Simulation summary

Rh2Pt in P-3m1, Ir substituting for Pt, 1 in 9 | DFT-LDA | density of states within about 0.4 eV of the Fermi energy: 1.526 states/eV per atom
cubic MgYAuCu(110) slab in F-43m, cubic, 9.5 Å thick film | hybrid DFT (HSE06) | E_vac − E_F: 3.14 eV